## substitutional N on the O site near the amorphous Al2O3/bixbyite In2O3(001) interface, site in bixbyite In2O3, depth 0.1 Å, origin at interface 1
HISS results
remark: one site in one model; the same calculation in HSE06 missed its lab check
(0/-1) charge-transition level measured from the valence-band top of bixbyite In2O3: 2.85 eV